DFT results

[DFT (r2SCAN)] a regular Ge-Ge bond with added O near the interface of GeO2 on Ge(001), 1.1 Å into the Ge from interface 1 (remark: one site in one model; shallow levels aren't counted): stable charge across the gap of Ge = 0.00 e